PdAu2Zn2 (R-3m), (0001) in-plane biaxial strain of -1%
functional: HLE17
density of states within about 0.2 eV of the Fermi level: 0.236 states/eV per atom

Mg3Zr2 (R-3m)
functional: DFT (LDA)
density of states within about 0.2 eV of the Fermi level: 0.804 states/eV per atom

Ba2Bi3 (Immm), (001) in-plane biaxial strain of +1%
functional: hybrid DFT (HSE06)
density of states within about 0.2 eV of the Fermi level: 0.367 states/eV per atom
energy relative to the unstrained cell: 2.134 meV/atom
mean in-plane stress, positive in tension: 0.836 GPa

Ba2ScTiO6 (Fm-3m), on the lattice of Ba2ScSnO6
functional: hybrid DFT (HSE06)
density of states within about 0.2 eV of the Fermi level: 0.521 states/eV per atom

RuPtRhAl3 (Amm2)
functional: HISS+SOC
density of states within about 0.2 eV of the Fermi level: 0.230 states/eV per atom

Co2Zn2Ge (P-3m1)
functional: HISS
density of states within about 0.2 eV of the Fermi level: 0.339 states/eV per atom

HfCuIn (P63/mmc)
functional: DFT (r2SCAN)
density of states within about 0.2 eV of the Fermi level: 0.706 states/eV per atom
Drude plasma energy (mean over directions): 4.765 eV
Drude plasma energy (in the basal plane): 3.844 eV
Drude plasma energy (along c): 6.210 eV
resistivity times mean free path, ρλ (mean over directions): 10.21 10⁻¹⁶ Ω m²
resistivity times mean free path, ρλ (in the basal plane): 15.96 10⁻¹⁶ Ω m²

IST (Immm)
functional: hybrid DFT (HSE06)
density of states within about 0.2 eV of the Fermi level: 0.256 states/eV per atom

WRuSiGe3 (Amm2)
functional: hybrid DFT (HSE06)
density of states within about 0.2 eV of the Fermi level: 0.496 states/eV per atom

B20 PtAl (P213), +1.6% biaxial strain in the (111) plane
functional: SCAN
density of states within about 0.2 eV of the Fermi level: 0.195 states/eV per atom

Li6InSn (P-6m2)
functional: v2-sregTM
density of states within about 0.2 eV of the Fermi level: 0.414 states/eV per atom

trigonal BaSi2 (P-3m1), at 0.5 GPa
functional: DFT (r2SCAN)
density of states within about 0.2 eV of the Fermi level: 0.284 states/eV per atom
mean Fermi velocity: 5.705 10⁵ m/s
shear modulus (Hill average): 42.04 GPa
Young's modulus (Hill average): 101.4 GPa
elastic constant C11: 124.2 GPa
elastic constant C12: 33.92 GPa

MgCdCu2 (Fm-3m)
functional: DFT (LDA)
density of states within about 0.2 eV of the Fermi level: 0.266 states/eV per atom
mean Fermi velocity: 12.47 10⁵ m/s

BaLaZr2O5 (P4/mmm), lattice fixed to that of BaLaTi2O5
functional: DFT (PBEsol)
density of states within about 0.2 eV of the Fermi level: 0.205 states/eV per atom

W2MoGeC4 (P3m1), (11-20) in-plane biaxial strain of -1%
functional: hybrid DFT (HSE06)
density of states within about 0.2 eV of the Fermi level: 0.321 states/eV per atom
energy relative to the unstrained cell: 2.332 meV/atom
mean in-plane stress, positive in tension: -3.649 GPa

Ti3C (Cmcm)
functional: vdW-DF-cx
density of states within about 0.2 eV of the Fermi level: 0.902 states/eV per atom

TiMnTe4 (P-3m1), +0.75% [11-20]/[0001] shear strain
functional: rVV10
density of states within about 0.2 eV of the Fermi level: 0.628 states/eV per atom
spin polarisation near the Fermi level: -13.59 %
largest spin moment on one atom: 3.007 μB
energy relative to the unstrained cell: 0.068 meV/atom
shear stress: 0.104 GPa

Y2Au2Sn (Immm)
functional: r²SCAN+rVV10
density of states within about 0.2 eV of the Fermi level: 0.652 states/eV per atom

MgCdCu (P4/nmm)
functional: r²SCAN+SOC
density of states within about 0.2 eV of the Fermi level: 0.236 states/eV per atom

SrNi2Ge2 (I4/mmm)
functional: DFT (PBEsol)
density of states within about 0.2 eV of the Fermi level: 0.638 states/eV per atom
Drude plasma energy (mean over directions): 5.116 eV
Drude plasma energy (in the basal plane): 5.255 eV
Drude plasma energy (along c): 4.826 eV
resistivity times mean free path, ρλ (mean over directions): 10.08 10⁻¹⁶ Ω m²
resistivity times mean free path, ρλ (in the basal plane): 9.129 10⁻¹⁶ Ω m²

Nb2W3Al (R-3m), lattice fixed to that of Nb2V3Al
functional: AM05+SOC
density of states within about 0.2 eV of the Fermi level: 0.425 states/eV per atom

Nb2Ru (I4/mmm)
functional: DFT (PBEsol)
density of states within about 0.2 eV of the Fermi level: 0.911 states/eV per atom
mean Fermi velocity: 4.034 10⁵ m/s
shear modulus (Hill average): 64.27 GPa
Young's modulus (Hill average): 176.6 GPa
elastic constant C11: 303.9 GPa
elastic constant C12: 244.5 GPa

Pd5Zn2Cu (I4/mmm), lattice fixed to that of Pd5Au2Cu
functional: BEEF-vdW
remark: doubtful
density of states within about 0.2 eV of the Fermi level: 0.756 states/eV per atom

NbW2S4 (C2/m)
functional: hybrid DFT (HSE06)
density of states within about 0.2 eV of the Fermi level: 0.210 states/eV per atom